Computed values

[r2SCAN] MnFe3Ni (space group I4mm, no. 107), (110) facet, 3.9 Å film: DOS within ~0.2 eV of EF = 0.525 states/eV per atom, electron spin polarization in an energy window around EF = -42.30 %, maximum local spin moment = 3.959 μ_B
[HSE03] TaNb2CN2 (space group P3m1, no. 156), neutral carbon vacancy (site 1 of 2), 48-atom cell: DOS within ~0.4 eV of EF = 0.271 states/eV per atom
[r2SCAN] BaSrGeS4 (space group P21/m, no. 11), boron at the germanium position, 12.5% B: calculated largest energy gap near the Fermi level = 2.769 eV, calculated E_LUMO − E_HOMO = 0.000 eV
[PBEsol] ordered CdSe0.5Te0.5 (space group I-42d, no. 122), (110) facet, 8.9 Å film: E_vac − E_CBM = 4.12 eV
[HSEsol] LaPtAs (space group P63/mmc), Al substituting for As, 1 in 12: DOS within ~0.4 eV of EF = 0.232 states/eV per atom
[r2SCAN] ordered Ga1.5Al0.5NP (space group R3m, no. 160), (11-20) facet, 7.0 Å film: valence band maximum below the vacuum level = 5.52 eV
[HSE06] Ag3AuS2 (space group C2/c, no. 15), neutral oxygen interstitial, 24-atom cell, from the pure elements (remark: doubtful: it includes the strain energy of another functional's geometry): formation energy E_f = 0.20 eV
[MACE-MPA-0 (machine-learned potential)] ScNiPt3Au (space group R3m, no. 160): atomic volume = 16.4 Å³/atom
[HSE06] NaYCo4O8 (space group F-43m, no. 216): calculated largest energy gap near the Fermi level = 4.122 eV, calculated E_LUMO − E_HOMO = 4.122 eV
[PBEsol] Ti2Co2NiSi4 (space group P-3m1, no. 164), (11-20) facet, 7.6 Å film: DOS within ~0.2 eV of EF = 0.663 states/eV per atom
[r2SCAN+SOC] AuBi (space group Fm-3m, no. 225), (110) facet, 10.3 Å film: work function = 4.43 eV
[r2SCAN] Cu2AgIn2Sn (space group P-4m2, no. 115): a-axis lattice constant = 4.430 Å, c = 6.123 Å, ρ_calc = 8.062 g/cm^3, mean nearest-neighbour distance = 2.689 Å, mean nearest-neighbour (NN) distance of copper for a coordination number of 8 = 2.692 Å